Computed values

C at the Rh(111)/TaN(0001) coincidence interface with Ta-terminated WC-type TaN, one solute atom per 1.00 nm², with TaN strained 1.5% and 1.5% to fit a 16:13 surface-cell match at 13.9° rotation | DFT-r2SCAN (remark: not checked against measurements; an idealized interface, with no sites tried inside the TaN; the host has moments that may be an artifact; the conductor would break within itself first) | bulk-to-free-surface segregation energy of an interstitial solute in rhodium, onto the Rh fracture surface (negative ⇒ segregation favoured) -0.78 eV
tetragonal rutile SnO₂ | DFT-HSE06 | on-site force constant of Sn along the softest direction 20.4 eV/Å² | intermediate principal value of the onsite force-constant tensor Φii of the tin atom 24.5 eV/Å² | Sn self-force constant along the stiffest principal axis 33.9 eV/Å²
Mn at the (10-12)[1-210] symmetric tilt grain boundary in hcp Ru, substituting for Ru, 1.46 solute atoms per nm² | r2SCAN + Landauer transport (remark: this method missed its lab check on pure metals' clean boundaries; what a magnetic solute adds depends strongly on the functional; the functionals differ on the solute's moment; may not be converged) | spin-up specific resistance 1.07 fΩ m² | spin-down specific resistance 1.08 fΩ m²
Cl atom transfer from adsorbed SiCl₃N(CH₃)₂ to the Si-terminated TaSi₂(101̄2) surface, leaving SiCl₂N(CH₃)₂* | RPBE//rev-vdW-DF2 (remark: not checked against measurements) | ΔEr (each adsorbed species calculated separately) -1.01 eV
W₂C (P3̄1m, no. 162), nickel diffusing by the vacancy mechanism, at a W lattice site with a paired W vacancy, rich limits bounded by the pure elements or by spontaneously forming vacancies, no competing compounds included | optB86b-vdW on r2SCAN geometries (remark: the same calculation in r2SCAN missed its lab check; diffusion in real samples may be far faster) | activation energy for diffusion including vacancy formation in the tungsten-rich limit 4.18 eV | activation energy for diffusion including vacancy formation in the carbon-rich limit 4.10 eV
θ-CuAl₂ (I4/mcm, no. 140), Ir(Cu) center | DFT-r2SCAN (remark: not checked against measurements) | P_min, lowest principal value of the elastic dipole tensor Pij (P > 0 for expansion) 3.0 eV | median of the three elastic dipole tensor eigenvalues (positive when the crystal tends to expand) 3.0 eV | maximum eigenvalue of the elastic dipole tensor Pij (positive = expansive) 3.3 eV
freestanding (101)-oriented HfO₂ thin film 6 cation layers thick, cut from the ferroelectric orthorhombic Pca2_1 phase, P ∥ c, 3 H₂O(ads) per face and 1 H⁺ transferred (+ face → − face) per 36 Å² cell | r2SCAN+rVV10 (remark: not checked against measurements; sensitive to the arrangement of H; the k-mesh can miss a band edge) | electron affinity χ of the positively poled surface, referenced to the bulk conduction band minimum 0.47 eV | electron affinity from the bulk CBM at the negative polar surface 0.66 eV
amorphous phase of Si₃N₄, one Kr atom, at the transition state in the bottleneck of one simulation cell, within a ring of 6 Si and 6 N, centered 1.71 Å from the nearest atom of the unperturbed glass, shortest contact Kr···N 2.45 Å | r2SCAN+rVV10 (remark: a learned potential made the glass; bonds of the glass change) | highest harmonic normal-mode frequency of the gas species with the glass network fixed 260 cm-1 | rigid-host harmonic frequency ω of guest mode 2 (in descending order of frequency) 230 cm-1
aqueous-phase peracetic acid oxidation of the Si-Sn bond in a SiF₃-SnH₃ cluster representing SiGeSn, microsolvated by 3 additional H2O, c(etchant) = 1 mol/L, oxidation in multiple steps | LC-ωPBE-D3(BJ)/SMD//B3LYP-D4 (remark: this method missed its lab check; the change with temperature is unreliable) | base-10 logarithm of the per-bond Eyring rate in s⁻¹ at 80 °C and an etchant concentration of 1 mol L⁻¹ 3.1
W (Im3̄m, no. 229), stretched along [210], otherwise unconstrained | DFT-r2SCAN | dilatation at 15% applied strain in tension 5.6 %
bixbyite In₂O₃, Cu(In) center, charge +1, spin 3/2, on the In site with 6 O at a mean 2.18 Å, about C1 symmetry, nucleus: O with 1 Cu at 2.07 Å and 3 In at 2.18 to 2.26 Å, 2.07 Å from the atom with the most spin | r2SCAN on HSE06 geometries (remark: the ground state is unsure; in a test radical the isotropic part was over 25% off the all-electron value) | ¹⁷O hyperfine coupling (Axx + Ayy + Azz)/3 -19.4 MHz | anisotropic ¹⁷O hyperfine coupling constant b (A∥ = a + 2b) -8.08 MHz
YNiP (P6₃/mmc, no. 194), after r2SCAN structural relaxation | DFT-PBEsol | ρ₀λ product along a (constant mean free path approximation) 14.6 ×10⁻¹⁶ Ω m² | ρ₀λ product along c (constant mean free path approximation) 19.6 ×10⁻¹⁶ Ω m² | ratio λ/⟨σ⟩ of mean free path to direction-averaged conductivity (constant λ) 16.0 ×10⁻¹⁶ Ω m²
Si, Hᵢ–Sn(Si), charge 0, spin 1/2, about C3v symmetry, nucleus: Si with 4 Si at 2.34 to 2.37 Å and 1 H at 2.49 Å, 5.85 Å from the atom with the most spin, mean of 3 alike | DD-PBE0 on HSE06 geometries (remark: this charge is never the stable one; sensitive to the k-mesh) | integrated spin magnetization in the atom's Voronoi volume 0.021 electrons
vacancy-compensated La-doped Pca2₁ ZrO₂ (La on 12.5% of cation sites, vacancies on 3.12% of O sites) with the dopants filling adjacent cation planes normal to b in turn, Zr₂₈La₄O₆₂ supercell, zero stress | r2SCAN+rVV10 (remark: not checked against measurements) | a 5.300 angstrom | unit-cell parameter b 5.149 angstrom | lattice parameter c 5.163 angstrom
the reaction Ir(cod)(Cp)* + O* → Ir(cod)* + cyclo[CH(O)CHCHCHCH]* on Ir(111), cod: 1,5-cyclooctadiene | harmonic transition-state theory on r2SCAN+rVV10//rev-vdW-DF2 (remark: the same calculation in rev-vdW-DF2 missed its lab check on barriers; the path may rise further; only an estimate, as no saddle converged) | log10 of the forward rate constant in site⁻¹ s⁻¹ at 200 °C and unit coverages 2.4 | log10 of the forward rate constant in site⁻¹ s⁻¹ at 300 °C and unit coverages 4.3 | log10 of the forward rate constant in site⁻¹ s⁻¹ at 400 °C and unit coverages 5.7 | 300 °C reverse rate constant per site at unit coverages, log10(k/s⁻¹) -17.8
gaseous GeF3I⁻, doublet, anion of: trifluoroiodogermane | ωB97X-D3(BJ) | maximum Hirshfeld net spin (α − β) at any one fluorine centre 0.10 | Hirshfeld Nα − Nβ for the I atom 0.41
AlMe2(OiPr) adsorbed on bare α-Al2O3(0001), coverage 0.73 per nm², intact | r2SCAN+rVV10 (remark: at best metastable, as a reacted form is lower in r2SCAN+rVV10) | shortest bond from adsorbate C to surface Al 2.12 angstrom | shortest bond from adsorbate Al to surface O 1.90 angstrom | shortest bond from adsorbate O to surface Al 1.85 angstrom | largest Δd(Al-C) on adsorption 0.304 angstrom | largest Δd(Al-O) on adsorption 0.216 angstrom | largest Δd(C-O) on adsorption 0.025 angstrom
fourth intermediate in the aqueous cleavage of the Si-O bond of Si(NHSiH3)2(OH)-OSiH3 (a cluster model of silicon oxynitride) by H3PO4, 3 further explicit waters, etchant at 1 mol/L, associative path; at this point: adduct | B3LYP-D4/C-PCM | Si–O_LG distance (LG: leaving group) 1.765 angstrom
Sn-doped GaAs (F-43m, 3.4×10²⁰ cm⁻³, 1.56% of Ga sites substituted), periodically repeated neutral dopants, lattice constants fixed at the undoped r2SCAN values, no SOC | LAK on r2SCAN geometries (remark: not checked against measurements) | electron–dopant scattering potential (rms matrix element × cell volume) for states 0.96 Å⁻¹ apart and 0.43 eV from the band edge 82 eV Å³
amorphous In-Ga-Zn oxide (In:Ga:Zn = 1:3:6), Zn atom (neighbours O at 1.85, 1.88 and 1.91 Å; nearest metal Zn at 3.04 Å; 2.62 Å from the defect) at an O vacancy (charge +2; the missing O was bonded to 1 Ga and 3 Zn; nearest metals Ga at 2.1 Å, Zn at 2.4 Å, Zn at 2.4 Å, Zn at 2.6 Å and Zn at 2.9 Å) | LAK ΔSCF on r2SCAN geometries (remark: not checked against measurements; a learned potential made the glass; includes a lasting rearrangement of the glass; without the cell's charged background, about 0.2 eV higher per unit of positive charge) | Zn 2p chemical shift in binding energy, referenced to the average of all Zn sites in the defect-free film 0.42 eV
the gas-phase reaction Zr(NCO)4 → Zr(NCO)3 + NCO | PBE0-D3(BJ) | d_reactant(Zr-N), leaving ligand 2.021 angstrom | total Mayer-Wiberg bond order to the leaving ligand 0.88 | relaxed force constant of the breaking bond 310 N/m | total Bader charge of the departing ligand in the reactant complex -0.65 e | bond snapping energy (electronic, unrelaxed fragments) 524 kJ mol⁻¹
(010)-oriented β-Ga₂O₃ with a hydroxylated surface, 5.8 terminal and 5.8 bridge-bonded OH per nm², reaction O-H* + ZnCl2 → O-ZnCl* + HCl (first ligand exchange), cell cross-section 1.37 nm² parallel to the surface | r2SCAN+rVV10 | ZPE correction to the reaction energy, separated reactants → separated products -0.11 eV
a parallel bilayer of PtSe2 on HfS2 in AbC CaB stacking, sites lettered from the bottom, anions in capitals, strained to a common lattice | rev-vdW-DF2 (remark: not checked against measurements; sensitive to the choice of valence shells) | relative energy with respect to AbC AbC stacking 81.76 meV per unit cell | interlayer separation measured between the facing planes of atoms 3.607 angstrom
amorphous In-Zn oxide (In:Zn = 1:5), O atom (bonded to 1 In and 3 Zn; 2.81 Å from the defect) (the lower in coupling of 2 such) at an O vacancy holding one H (charge -1; as H on metal; the missing O was bonded to 1 In and 3 Zn; nearest metals Zn at 1.8 Å, Zn at 2.2 Å, In at 2.3 Å, Zn at 2.5 Å and Zn at 3.1 Å) | LAK on r2SCAN geometries (remark: such values missed their lab check; a learned potential made the glass; it may ionize in a larger cell; metals trap two of the electrons, and in HSE06 such forms are almost never as stable as charge +1; the sign means little, as η is near 1) | ¹⁷O NMR quadrupolar coupling parameter C_Q -3.05 MHz